Simulation summary

Mg3BN3 (P4/mmm, no. 123), uniaxial strain ε = +1.2% along [110] by M06 => computed direct gap Eg,dir 2.557 eV
MgHg2Te3 (Imm2, no. 44), P = 4 GPa by OFR2 => computed direct gap Eg,dir 0.683 eV